Formula; Symmetry; Method; Result; experiment
BaAgGe; No. 187; DFT (r2SCAN); "crystal density 6.08 g/cc; E_compound − E_competing phases 67 meV/atom; cohesive energy 3.37 eV/atom; density of states at the Fermi energy 0.85 per eV per atom"; -
CaCu2Si2; No. 139; DFT (r2SCAN); "crystal density 4.62 g/cc; E_compound − E_competing phases -35 meV/atom; cohesive energy 4.27 eV/atom; density of states at the Fermi energy 0.29 per eV per atom"; -
Hg3InSe4Br; P1; r2SCAN+rVV10; "crystal density 6.98 g/cc; E_compound − E_competing phases 39 meV/atom; cohesive energy 2.32 eV/atom"; -
NaAgO; No. 139; DFT (r2SCAN); "crystal density 4.77 g/cc; E_compound − E_competing phases -37 meV/atom; cohesive energy 3.17 eV/atom"; -
KCu3Se2; No. 12; r2SCAN+rVV10; "crystal density 5.60 g/cc; E_compound − E_competing phases 25 meV/atom; cohesive energy 3.63 eV/atom"; -
BaCuTe2; P4/nmm; DFT-LDA; "crystal density 6.99 g/cc; density of states at the Fermi energy 0.12 per eV per atom"; -
CaMg2Cd; Cmcm; DFT (r2SCAN); "crystal density 3.18 g/cc; cohesive energy 1.83 eV/atom; density of states at the Fermi energy 0.551 per eV per atom"; -
ThOsI; P-3m1; DFT (PBEsol); "crystal density 9.82 g/cc; density of states at the Fermi energy 0.87 per eV per atom"; -
K2(HTeO3)2·H2O; No. 4; DFT (r2SCAN); "crystal density 3.25 g/cc; E_compound − E_competing phases 41 meV/atom; cohesive energy 3.63 eV/atom"; -
Li2Si2O5; No. 37; DFT (r2SCAN); "crystal density 2.45 g/cc; E_compound − E_competing phases -2 meV/atom; cohesive energy 5.80 eV/atom"; density = 2.454 g/cm³ (orthorhombic)
LiMgCuSi2; No. 160; DFT (PBE); "crystal density 3.06 g/cc; E_compound − E_competing phases 140 meV/atom; cohesive energy 3.21 eV/atom; density of states at the Fermi energy 0.37 per eV per atom"; -
CaCoC; No. 131; DFT (r2SCAN); "crystal density 3.77 g/cc; E_compound − E_competing phases 232 meV/atom; cohesive energy 4.73 eV/atom; density of states at the Fermi energy 0.03 per eV per atom"; -
Na2SbAsTe4; No. 1; DFT (r2SCAN); "crystal density 4.95 g/cc; E_compound − E_competing phases 27 meV/atom; cohesive energy 2.55 eV/atom"; -
(CF4)(ClF); No. 160; rev-vdW-DF2; "crystal density 1.96 g/cc; E_compound − E_competing phases 53 meV/atom"; -
Th2(CN2)N2; P-3m1; DFT (r2SCAN); "crystal density 7.70 g/cc; cohesive energy 6.99 eV/atom"; -
Cs3Ta3O6(BO3)2; No. 157; DFT (r2SCAN); "crystal density 6.86 g/cc; cohesive energy 6.41 eV/atom"; -